DFT results

GGA-PBEsol run on Rh8ZrSb2 [Immm, No. 71] finished: density of states within about 0.4 eV of the Fermi energy = 0.801 states/eV per atom, Voigt–Reuss–Hill shear modulus = 79.47 GPa, VRH Young's modulus = 210.9 GPa, VRH Poisson's ratio = 0.327, speed of sound (longitudinal, polycrystalline) = 5.282 km/s, S-wave velocity of the polycrystalline material = 2.678 km/s
r²SCAN run on β-MoB2 [R-3m], Co substituting for Mo, 1 in 8 finished: density of states within about 0.4 eV of the Fermi energy = 0.304 states/eV per atom, DOS spin polarization near EF = -3.65 %, total spin magnetic moment of the cell = 2.509 Bohr magnetons, maximum spin magnetic moment on a single atom = 1.709 Bohr magnetons
DFT-LDA run on CdO, (110) surface slab, ≈11 Å thick, Cd → Zn substitution at the outermost Cd sites finished: theoretical E_gap = 0.37 eV
optB88-vdW run on Pd3S4 [Fd-3m, No. 227], Se on the S site, 1-in-32 replacement finished: density of states within about 0.4 eV of the Fermi energy = 0.461 states/eV per atom